Computed values

orthorhombic germanium difluoride (GeF₂) (space group P2₁2₁2₁, No. 19), +1% equibiaxial strain in (100) by rev-vdW-DF2 → longest distance from F to its first shell of neighbours 1.921 Å, strain normal to the (100) plane -1.118 %
cotunnite-type lead fluoride, +2.4% equibiaxial strain in (001) by DFT (PBEsol) → longest distance from F to its first shell of neighbours 2.632 Å, strain normal to the (001) plane -2.005 %
orthorhombic HfF₂I₂ (space group Cmmm, No. 65), uniaxially strained by +0.8% along [100] by PBE+D3(BJ) → longest distance from F to its first shell of neighbours 2.087 Å, mean transverse strain -0.069 %
MnCoF4 (space group Cmmm), -0.8% uniaxial strain along [100] by DFT (PBEsol) → longest distance from F to its first shell of neighbours 2.098 Å, mean transverse strain 0.191 %